Q: What does r²SCAN give for an O atom (bonded to 3 Ga; 2.80 Å from the defect) at an O vacancy with one H 2.9 Å away (charge -1; as H on metal; the missing O was bonded to 1 In and 2 Ga; the metals nearest to the vacant site are Ga at 1.4 Å, Ga at 1.6 Å, In at 2.2 Å, Ga at 2.8 Å and Ga at 3.5 Å) in amorphous indium gallium zinc oxide with an atomic ratio of In:Ga:Zn = 2:3:1 (remark: such values missed their lab check; a learned potential made the glass; metals trap two of the electrons, and in HSE06 such forms are almost never as stable as charge +1)?
A: The ¹⁷O QCC (C_Q) is 5.41 MHz and the EFG tensor asymmetry is 0.06.

Q: What does LAK on r2SCAN geometries give for an O atom (bonded to 2 In and 1 Ga; 3.37 Å from the defect) at interstitial H (charge -1; as a hydroxyl; nearest metals Ga at 2.4 Å, Ga at 2.5 Å, In at 2.5 Å, Ga at 3.3 Å and Ga at 3.5 Å) in amorphous indium gallium zinc oxide with an atomic ratio of In:Ga:Zn = 1:4:1 (remark: such values missed their lab check; a learned potential made the glass; the structure isn't a minimum in HSE06; metals trap two of the electrons, and in HSE06 such forms are almost never as stable as charge +1; includes a lasting rearrangement of the glass)?
A: The ¹⁷O QCC (C_Q) is 5.48 MHz.

Q: What does r²SCAN give for an O atom (bonded to 2 Ga and 1 Zn; to 2 Ga and 2 Zn without the defect; 2.72 Å from the defect) at an O vacancy (charge +2; the missing O was bonded to 2 Ga and 2 Zn; nearest metals Zn at 2.1 Å, Ga at 2.5 Å, Zn at 2.5 Å, Ga at 3.3 Å and Ga at 3.3 Å) in amorphous indium gallium zinc oxide with an atomic ratio of In:Ga:Zn = 1:3:6 (remark: such values missed their lab check; a learned potential made the glass; includes a lasting rearrangement of the glass)?
A: The ¹⁷O QCC (C_Q) is -4.11 MHz and the EFG tensor asymmetry is 0.87.

Q: What does HSE06 on r2SCAN geometries give for an O atom (bonded to 3 Ga and 1 Zn; 2.91 Å from the defect) at interstitial H (charge -1; as H on metal; nearest metals Ga at 1.5 Å, Ga at 2.6 Å, Ga at 2.8 Å, Ga at 3.4 Å and Zn at 3.4 Å) in amorphous indium gallium zinc oxide with an atomic ratio of In:Ga:Zn = 1:2:1 (remark: such values missed their lab check; a learned potential made the glass; usually not the lowest form at this charge; includes a lasting rearrangement of the glass)?
A: The ¹⁷O QCC (C_Q) is 3.16 MHz.